{"compound": "WFeCo4", "space_group": "No. 216", "method": "HSE06", "magnetization M [μB per atom]": 1.67}
{"compound": "Ga4Se4TeS", "space_group": "No. 25", "system": "periodic 2/2 multilayer", "method": "r²SCAN", "volume per atom [Å³/atom]": 28.3}
{"compound": "tetragonal scheelite BiVO4", "method": "PBEsol", "E_onset (α = 10 μm⁻¹) [eV]": 2.142, "optical reflectivity at a wavelength of 589 nm [%]": 30.93, "refractive index at a wavelength of 589 nm": 3.467, "refractive index at a wavelength of 193 nm": 2.211, "optical extinction coefficient at a wavelength of 193 nm": 1.975, "measured": "BiVO4 (phase not stated): refractive index = 2.45 (at 670 nm, mean index)"}
{"compound": "MoFePt2", "space_group": "No. 123", "method": "r²SCAN", "average DOS within approximately ±0.4 eV of the Fermi level [states/eV per atom]": 0.585, "spin polarization ratio near the Fermi energy [%]": -21.20, "G_VRH [GPa]": 128.8, "Hill-averaged Young's modulus [GPa]": 329.2, "elastic stiffness constant C11 [GPa]": 509.3, "elastic stiffness constant C12 [GPa]": 70.79}